Calculated properties

[r2SCAN+rVV10] ordered WS0.25Te1.75 in P3m1, No. 156, iodine substituting for tellurium (I_{Te}) (site 1 of 7), 1 out of 28: lattice parameter a = 3.493 Å, c-axis lattice parameter = 27.89 Å, doped-site bond distance d_avg, averaged over the 3 nearest neighbours = 2.760 Å, per-atom volume change ΔV/V0 = -0.114 %
[GGA-PBEsol] NbVTaTiO8 in Pmm2, No. 25: electronic DOS in a window of about ±0.4 eV centered on the Fermi energy = 0.385 states/eV per atom, spin polarization near EF = 29.79 %, largest atomic spin magnetic moment = 1.636 μ_B
[r²SCAN] HfZrMoN3 in P-6m2: electronic DOS in a window of about ±0.4 eV centered on the Fermi energy = 0.523 states/eV per atom
[GGA-PBEsol] enargite-type Cu3SbS4, tellurium substituting for antimony (Te_{Sb}), 1 out of 4: electronic DOS in a window of about ±0.4 eV centered on the Fermi energy = 0.349 states/eV per atom
[HSE] Cu3Pt3Ti2 in R32, No. 155, palladium substituting for platinum (Pd_{Pt}), 1 out of 12: electronic DOS in a window of about ±0.4 eV centered on the Fermi energy = 0.307 states/eV per atom
[HSE] AuPd3Sb8 (0001) in R-3, No. 148, 11.3 Å thin film: vacuum work function = 4.43 eV
[HSE06+D3] Tl2SrO2 in R-3m, No. 166, 2D sheet, 1-layer-thick film: computed lowest direct band-gap energy E_dir = 3.087 eV
[GGA-PBEsol] AuCuCs2Br6 in I4/mmm, No. 139, barium substituting for cesium (Ba_{Cs}), 1 out of 8: computed maximum gap around the Fermi energy = 1.067 eV, computed energy gap between occupied and unoccupied states = 0.000 eV